Calculated properties

When the reaction P=O + HCl → P(Cl)-OH of one molecule with one P=O bond in phosphosilicate glass (P/Si molar ratio 0.125, simulated as Si32P4O74) (at one 1.45 Å bond picked as typical, with the attacked P bonded to O at 1.45, O at 1.57, O at 1.58 and O at 1.58 Å, and the double bond's O to 1 P, before the molecule comes) is calculated with r2SCAN+rVV10 (remark: the glass is a bond-switching model), the Bader charge of the attacked P is 3.74 e and the Bader charge of the double bond's O is -1.45 e.